Simulation summary

Compound  Case  Theory  Remark  Result
As_Ni defect 0.1 Å beneath the Ni/Si-terminated (010) surface of NiSi  indexed with b < a < c, As off-site after relaxation  r2SCAN+rVV10 on rescaled rev-vdW-DF2 geometries  the same calculation in rev-vdW-DF2 missed its lab check on pure metals  substitution energy of As for Ni (As referenced to gas-phase AsH3 minus 3/2 H2, Ni to ferromagnetic bulk Ni) -0.51 eV; energy of segregation from the corresponding site 5.0 Å deep to this site (negative if favorable) -3.67 eV
Cu_Co defect 3.8 Å beneath the Co/Si-terminated (110) surface of CoSi2  -  RPBE on rescaled rev-vdW-DF2 geometries  the same calculation in rev-vdW-DF2 missed its lab check on pure metals  reaction energy for substituting Cu for Co, consuming solid Cu and forming ferromagnetic solid Co 1.41 eV